Computed values

- Ta (110)/SrGa<sub>4</sub>O<sub>7</sub> (001) junction: r²SCAN+rVV10 shortest interfacial contact distance 2.07 Å, interface dipole Δ 1.64 eV
- TaSi<sub>2</sub> (0001)/cubic CdSe (110) junction: r²SCAN+rVV10 shortest interfacial contact distance 2.39 Å, interface dipole Δ -0.277 eV
- ThN (111)/Lu<sub>2</sub>Si<sub>2</sub>O<sub>7</sub> (110) junction, coincidence cell 2: r²SCAN+rVV10 shortest interfacial contact distance 2.27 Å, interface dipole Δ 0.354 eV
- TiGa<sub>3</sub> (101)/MgTe<sub>2</sub>O<sub>5</sub> (010) junction: r²SCAN+rVV10 shortest interfacial contact distance 1.83 Å, interface dipole Δ -0.0120 eV
- Al (111)/ZrB<sub>12</sub> (111) junction, coincidence cell 3: r²SCAN+rVV10 shortest interfacial contact distance 2.17 Å
- Re (10-10)/GdAlO<sub>3</sub> (110) junction: r²SCAN+rVV10 shortest interfacial contact distance 1.98 Å, interface dipole Δ 1.28 eV
- Pt (111)/TiNiSn (110) junction, coincidence cell 2: r²SCAN+rVV10 shortest interfacial contact distance 2.45 Å, interface dipole Δ 1.55 eV
- AcH<sub>2</sub> (111)/hexagonal CdSe (10-10) junction: r²SCAN+rVV10 shortest interfacial contact distance 3.13 Å, interface dipole Δ -2.17 eV
- Pmc21 AlInN2(010) [wurtzite (10-10)] on P3221 SiO2(10-10): r²SCAN+rVV10 shortest interfacial contact distance 1.76 Å
- Pt<sub>6</sub>Si<sub>5</sub> (001)/rhombohedral GeTe (11-20) junction: r²SCAN+rVV10 shortest interfacial contact distance 2.46 Å, interface dipole Δ 0.474 eV
- Cmcm TiSi2(001) on P-3m1 SrZn2As2(10-11): r²SCAN+rVV10 shortest interfacial contact distance 2.43 Å, interface dipole Δ 0.798 eV
- Ir (110)/Ga<sub>2</sub>Te<sub>5</sub> (101) junction: r²SCAN+rVV10 shortest interfacial contact distance 2.52 Å, interface dipole Δ 0.0968 eV